(11-20) α-titanium surface in P6_3/mmc, 10.3 Å thick | MEAM (force field) | surface energy per unit area 2.5 J/m^2; vs measured: Ti (P63/mmc): mean surface energy 1.7 J/m²
sodium mercury oxide Na2HgO2 in I4/mmm, (100) surface plane, 5.2 Å thick | GGA-PBE | surface energy per unit area 0.6 J/m^2
magnesium titanium nitride MgTiN2 in Pnma, (001) surface plane, 7.1 Å thick | r²SCAN (remark: doubtful: it includes the strain energy of another functional's geometry) | surface energy per unit area 1.6 J/m^2
Mg in Fm-3m, (311) surface, 5.4 Å film | PBEsol+D3(BJ) (remark: doubtful: it includes the strain energy of another functional's geometry) | surface energy per unit area 1.0 J/m^2; vs measured: Mg (P63/mmc): mean surface energy 0.79 J/m²
(010) Ga4P2AsSb surface in Cm, 4.0 Å thick | GGA-PBEsol | surface energy per unit area 0.6 J/m^2
ZrGeTe4 in Cmc21, (110) surface, 7.7 Å film | DFT-LDA (remark: doubtful: it includes the strain energy of another functional's geometry) | surface energy per unit area 0.7 J/m^2
HZO (HfZrO4) in Cmmm, (010) surface plane, 3.5 Å thick | PET-OMat-S (machine-learned potential) | surface energy per unit area 1.8 J/m^2
(010) Sc2TiSiO7 surface in Cm, 13.0 Å thick | MACE-MPA-0+D3(BJ) (machine-learned potential) | surface energy per unit area 1.6 J/m^2
(010) wurtzite-derived zinc silicon nitride surface, 12.6 Å thick | PBE+D3(BJ) (remark: doubtful: it includes the strain energy of another functional's geometry) | surface energy per unit area 2.5 J/m^2
(001) Pt2GeSi surface in P2_1, 10.9 Å thick | r2SCAN+D3(BJ)-ATM+SOC (remark: doubtful: it includes the strain energy of another functional's geometry) | surface energy per unit area 1.0 J/m^2
nickel hydride (NiH) in Fm-3m, (001) surface plane, 7.4 Å thick | MACE-MPA-0 (machine-learned potential) | surface energy per unit area 2.5 J/m^2
α-CdSO4 in Pmn21, (100) surface, 13.1 Å film | SevenNet-l3i5 (machine-learned potential) | surface energy per unit area 0.3 J/m^2